At the rev-vdW-DF2 level, a freestanding sheet of rhombohedral TiZrHfSe6 [R3, rhombohedral] (2 layers thick) shows a WF of 5.5 eV.
At the optB88-vdW level, a (100) slab of orthorhombic Pt2GeSi [Pmn2_1, orthorhombic] (7.3 Å slab) (remark: doubtful: it includes the strain energy of another functional's geometry) shows a specific surface energy of 1.4 J m-2.
According to DFT-PBEsol, MgZn5S3Te3 [P31m] has an enthalpy of formation of -0.6 eV/atom.
At the DFT-PBE level, a neutral Hg-on-Mg antisite (8-fold site) in Mg5Hg3 [P63/mcm] (32-atom cell, Hg-rich) shows a formation energy of 0.1 eV.
According to DFT (r2SCAN), gamma-ZrH has a DOS near E_F (about ±0.4 eV) of 0.495 states/eV per atom.
At the SevenNet-0 (machine-learned potential) level, a Se dopant on a P site in tetragonal WP [I4_1md, tetragonal] (sublattice concentration 1/18) shows a substitutional energy of 0.7 eV.
At the DFT-PBEsol level, a (110) slab of tetragonal Al4PtCoRu2 [P4/mmm, tetragonal] (6.3 Å slab) shows a WF of 4.9 eV.
At the DFT (LDA) level, a (110)-oriented film of InP (≈8 Å thick, P → As substitution at the outermost P sites) shows an ionization energy of 5.0 eV.